r²SCAN predicts that an In atom (with a share of the trapped electrons; neighbours O at 2.10, 2.14 and 2.34 Å; H at 2.43 Å; nearest metal Ga at 2.48 Å; 1.84 Å from the defect) at an O vacancy holding one H (charge -1; as H on metal; the missing O was bonded to 1 In and 2 Ga; nearest metals In at 1.8 Å, Ga at 2.0 Å, Ga at 2.2 Å, Ga at 3.3 Å and Ga at 3.5 Å) in a-In-Ga-O (cation ratio In:Ga = 1:5) (remark: not checked against measurements; a learned potential made the glass; metals trap two of the electrons, and in HSE06 such forms are almost never as stable as charge +1; without the cell's charged background, about 0.2 eV higher per unit of positive charge; with the core hole its sign may differ) has an initial-state contribution to the In 1s binding energy shift from the average over In atoms in the defect-free film of 0.41 eV and an In 1s binding energy shift without final-state effects, relative to the same atom in the absence of the defect of 0.18 eV.